Within SCAN+rVV10, LiCo2GaSe4 (I-42m) is found to have a calculated band gap Eg of 1.68 eV.
Within DFT-HSE06, BaCu2SiTe3Se (Cm) is found to have a calculated band gap Eg of 1.22 eV.